a shorted capacitor of wurtzite AlN (0001) between O-ended RuO2(101) electrodes, 8 cation planes thick, rutile RuO2 strained to fit the film, single domain, polarized from bottom to top, with one N vacancy in the outermost layer at the top interface, one per 50 Å², neutral cell, planes counted from the interface that the polarization points away from by r²SCAN+rVV10 (remark: not checked against measurements; an electrode reconstructed) → defect-induced band-edge shift in cation plane 1 (referenced to E<sub>F</sub>) -0.04 eV, defect-induced band-edge shift in cation plane 2 (referenced to E<sub>F</sub>) -0.09 eV, defect-induced band-edge shift in cation plane 3 (referenced to E<sub>F</sub>) -0.15 eV, defect-induced band-edge shift in cation plane 4 (referenced to E<sub>F</sub>) -0.21 eV, defect-induced band-edge shift in cation plane 5 (referenced to E<sub>F</sub>) -0.27 eV, defect-induced band-edge shift in cation plane 6 (referenced to E<sub>F</sub>) -0.33 eV
(001)-oriented polar orthorhombic HfO<sub>2</sub> (space group Pca2_1) between short-circuited (110)-oriented platinum electrodes, 8 cation planes thick, fcc Pt strained to fit the film, abrupt single-domain model, polarization counted from cubic fluorite, polarized from bottom to top, with one O moved from the film's outermost layer into the electrode at the bottom interface, one per 79 Å², neutral cell, planes counted from the interface that the polarization points away from by r²SCAN+rVV10 (remark: not checked against measurements; the electrode is strained by up to 6.2%; an electrode reconstructed; the defect may be spread over several sites) → defect-induced band-edge shift in cation plane 1 (referenced to E<sub>F</sub>) 0.06 eV, defect-induced band-edge shift in cation plane 2 (referenced to E<sub>F</sub>) 0.00 eV, defect-induced band-edge shift in cation plane 3 (referenced to E<sub>F</sub>) -0.04 eV, defect-induced band-edge shift in cation plane 4 (referenced to E<sub>F</sub>) -0.06 eV, defect-induced band-edge shift in cation plane 5 (referenced to E<sub>F</sub>) -0.10 eV, defect-induced band-edge shift in cation plane 6 (referenced to E<sub>F</sub>) -0.13 eV
a shorted capacitor of wurtzite Al0.67Sc0.33N (0001) between Ti-ended TiN(111) electrodes, 8 cation planes thick, ordered alloy with zigzag chains of the rarer cation, rock-salt TiN strained to fit the film, abrupt single-domain model, polarized from bottom to top, with one N vacancy in the layer of cation plane 3 from the bottom, one per 55 Å², neutral cell, planes counted from the interface that the polarization points away from by r²SCAN+rVV10 (remark: not checked against measurements; the electrode is strained by up to 5.6%) → defect-induced band-edge shift in cation plane 1 (referenced to E<sub>F</sub>) -0.12 eV, defect-induced band-edge shift in cation plane 2 (referenced to E<sub>F</sub>) -0.34 eV, defect-induced band-edge shift in cation plane 3 (referenced to E<sub>F</sub>) -0.75 eV, defect-induced band-edge shift in cation plane 4 (referenced to E<sub>F</sub>) -0.50 eV, defect-induced band-edge shift in cation plane 5 (referenced to E<sub>F</sub>) -0.39 eV, defect-induced band-edge shift in cation plane 6 (referenced to E<sub>F</sub>) -0.28 eV